Computed values

formula, symmetry, case, method, remark, result, experiment
monoclinic Ga2MgSe2S2, "C2, monoclinic", on the lattice of MgAl2Se2S2, DFT (PBEsol), -, electron effective mass 0.17 m_e, -
orthorhombic Ga4Ca2Sr, "Immm, orthorhombic", -, SevenNet-0 (machine-learned potential), -, volume 26.5 Å³/atom, -
LuSbO4, I41/amd, -, DFT (PBEsol), doubtful: two programs disagree under PBEsol, theoretical band gap 2.06 eV, -
trigonal Mg2TaTi3C2, "P3m1, trigonal", -, DFT (PBEsol), -, formation energy -0.48 eV/atom, -
orthorhombic CoFe, "Pnma, orthorhombic", on the lattice of TiCo, optB88-vdW, -, theoretical band gap 0.00 eV, "unstrained CoFe (phase not stated): band gap 0 eV (metallic, no gap)"
GdCuF6, R-3m, on the lattice of LaCuF6, DFT (r2SCAN), -, magnetic moment 1.12 μB/atom, -
cubic lead(II) telluride (PbTe), "Fm-3m, cubic", on the lattice of InTe, DFT (PBEsol), -, theoretical smallest direct gap 0.297 eV, "unstrained PbTe (rocksalt, Fm-3m): smallest direct gap 0.32 eV (300 K)"
monoclinic UNa2O3, "C2/m, monoclinic", -, mBEEF, doubtful: the cell isn't fully relaxed, volume 14.0 Å³/atom, -
orthorhombic tin(IV) nitride (Sn3N4), "Pnma, orthorhombic", -, DFT (r2SCAN), -, volume 12.7 Å³/atom, -
rhombohedral As2Ge3S3Te3, "R3m, rhombohedral", -, hybrid DFT (HSE06), -, theoretical band gap 0.00 eV, -
monoclinic K2CaI4, "C2/m, monoclinic", -, WC, doubtful, electron effective mass 0.70 m_e, -
C2H18CdN2O12S2, P-1, at 1 GPa, GW (G0W0@r2SCAN), -, theoretical smallest direct gap 8.229 eV, -
tetragonal Fe2Ni5Mn, "I4/mmm, tetragonal", -1% biaxial strain in the (001) plane, DFT (PBEsol), -, "density of states within about 0.2 eV of the Fermi level 0.874 states/eV per atom; spin polarisation near the Fermi level -11.31 %; largest spin moment on one atom 3.128 μB; energy relative to the unstrained cell 1.799 meV/atom; mean in-plane stress, positive in tension -2.669 GPa", -
orthorhombic Pt4Zr2HfGe2Si2, "Immm, orthorhombic", -, DFT (r2SCAN), -, volume 16.6 Å³/atom, -
tetragonal Co4FeNi5, "P4/mmm, tetragonal", -, rVV10, -, theoretical band gap 0.00 eV, -
tetragonal CaSrS4, "P4/nbm, tetragonal", -, evGW0@PBEsol, -, onset of strong absorption (10 per μm) 4.206 eV; reflectance at 589 nm 15.79 %; refractive index at 589 nm 2.319; extinction coefficient at 589 nm 0.000; refractive index at 193 nm 2.886; extinction coefficient at 193 nm 2.065, -